Relaxed structures from a DFT study of Ge on Si's site next to N on C's site in SiC (P63mc); 4H polytype, on the Si site with 4 C at 1.89 to 1.90 Å and the C site with 4 Si at 1.88 to 1.90 Å

They can include metastable forms, forms that only their symmetry keeps from distorting, and reference structures, such as a clean host or a free molecule. Many lattices were held, and may come from another functional. Learned potentials proposed many of the starting structures, and made any amorphous part.

A supercell with the defect (79 C, 1 Ge, 1 N and 79 Si atoms, charge +1), relaxed in r2SCAN:
160
Lattice="-6.1558 10.6622 0 7.6948 -2.6655 -10.0772 -12.3116 -5.3311 0" pbc="T T T"
Si -3.078 -5.331 -10.076
Si -0.005 -5.328 -10.072
Si -4.617 -2.668 -10.076
Si -1.54 -2.667 -10.075
Si 1.542 -2.665 -10.075
Si 4.615 -2.666 -10.076
Si -6.157 0.002 -10.076
Si -3.077 -0.006 -10.072
Si 0.003 0.001 -10.075
Si -10.769 2.665 -10.076
Si -7.692 2.662 -10.076
Si -4.636 2.654 -10.056
Si -1.518 2.654 -10.056
Si 1.538 2.663 -10.075
Si 0.007 5.334 -10.071
Si -3.077 5.353 -10.056
C -6.157 -5.332 -8.187
C -3.078 -5.331 -8.187
C -7.695 -2.664 -8.188
C -4.617 -2.665 -8.187
C -1.54 -2.666 -8.187
C 1.538 -2.668 -8.19
C 4.616 -2.669 -8.19
C -9.232 0.001 -8.189
C -6.154 0.002 -8.19
C -3.077 0.001 -8.188
C -0.002 0.001 -8.19
C 3.076 0 -8.19
C -10.771 2.666 -8.188
C -7.692 2.666 -8.19
C -4.609 2.67 -8.192
C -1.546 2.67 -8.191
C 1.537 2.667 -8.19
C -6.155 5.331 -8.188
C -3.077 5.322 -8.192
C 0.001 5.332 -8.187
Si -4.618 -6.22 -7.558
Si -6.158 -3.555 -7.559
Si -3.079 -3.554 -7.558
Si -0.002 -3.553 -7.556
Si -7.695 -0.888 -7.558
Si -4.618 -0.889 -7.559
Si -1.539 -0.89 -7.556
Si 1.538 -0.888 -7.558
Si 4.614 -0.889 -7.561
Si -9.233 1.777 -7.557
Si -6.159 1.775 -7.557
Si -3.078 1.771 -7.551
Si 0.003 1.775 -7.556
Si 3.078 1.777 -7.558
Si -7.695 4.442 -7.558
Si -4.622 4.446 -7.551
Si -1.533 4.446 -7.55
Si 1.542 4.444 -7.556
Si -3.079 7.112 -7.557
Si 0.002 7.11 -7.556
C -7.702 -6.224 -5.666
C -9.236 -3.554 -5.664
C -6.157 -3.554 -5.66
C -3.079 -3.553 -5.659
C -10.773 -0.888 -5.663
C -7.694 -0.887 -5.663
C -4.617 -0.882 -5.665
C -1.54 -0.888 -5.662
C 1.536 -0.889 -5.665
C -12.312 1.777 -5.662
C -9.233 1.778 -5.663
C -6.153 1.779 -5.665
C -3.078 1.779 -5.662
C -0.003 1.779 -5.665
C -10.774 4.443 -5.659
C -7.691 4.441 -5.665
C -4.616 4.442 -5.662
C -1.539 4.443 -5.662
C -6.157 7.108 -5.663
C -3.08 7.105 -5.665
Si -6.165 -5.336 -5.056
Si -4.618 -2.656 -5.055
Si -9.227 5.328 -5.055
Si -7.697 -2.664 -5.042
Si -1.537 -2.664 -5.04
Si -12.309 0 -5.038
Si -9.233 0 -5.04
Si -6.157 0.002 -5.041
Si -3.076 0.002 -5.039
Si -0.001 0.001 -5.04
Si 3.074 0 -5.041
Si -10.772 2.664 -5.041
Si -7.694 2.665 -5.04
Si -4.615 2.666 -5.037
Si -1.538 2.667 -5.036
Si 1.539 2.667 -5.039
Si -6.153 5.332 -5.039
Si -3.077 5.331 -5.036
Si -4.618 7.997 -5.04
Si -1.54 7.993 -5.041
C -9.244 -5.332 -3.15
C -10.774 -2.666 -3.15
C -4.617 -2.602 -3.159
C -0.002 0 -3.151
C -13.856 2.657 -3.15
C -12.369 5.297 -3.158
C -9.178 5.299 -3.159
C -4.617 7.995 -3.151
C -7.695 -2.666 -3.15
C -12.311 -0.001 -3.149
C -9.233 -0.001 -3.15
C -6.159 0.006 -3.15
C -3.074 0.008 -3.149
C -10.772 2.665 -3.149
C -7.69 2.659 -3.15
C -4.615 2.665 -3.15
C -1.538 2.667 -3.149
C -6.146 5.33 -3.149
C -3.076 5.328 -3.149
C -7.694 7.996 -3.149
Ge -10.773 6.219 -2.567
Si -10.777 -4.442 -2.52
Si -7.717 -4.441 -2.524
Si -12.31 -1.777 -2.519
Si -9.237 -1.777 -2.52
Si -6.168 -1.761 -2.524
Si -3.064 -1.761 -2.523
Si -13.851 0.882 -2.519
Si -10.772 0.884 -2.519
Si -7.695 0.887 -2.52
Si -4.616 0.891 -2.52
Si -1.536 0.892 -2.519
Si -12.32 3.533 -2.523
Si -9.225 3.535 -2.523
Si -15.392 3.552 -2.521
Si -6.152 3.552 -2.52
Si -3.076 3.553 -2.518
Si -7.672 6.222 -2.523
Si -4.61 6.219 -2.52
Si -6.152 8.887 -2.52
C -10.765 -4.442 -0.624
C -12.311 -1.779 -0.623
C -9.232 -1.778 -0.624
C -6.148 -1.796 -0.626
C -13.847 0.893 -0.624
C -10.772 0.889 -0.623
C -7.695 0.887 -0.624
C -4.616 0.886 -0.625
C -1.539 0.882 -0.624
C -15.386 3.555 -0.625
C -12.296 3.57 -0.626
C -9.245 3.569 -0.626
C -6.157 3.554 -0.625
C -3.077 3.555 -0.623
C -13.828 6.223 -0.626
C -7.714 6.223 -0.626
C -4.621 6.221 -0.624
C -9.239 8.864 -0.626
C -6.155 8.885 -0.624
N -10.772 6.219 -0.538
Si -16.927 2.666 0.001
Si -4.616 2.666 0
Si -1.54 2.663 0.001
Si -3.079 5.332 0.001
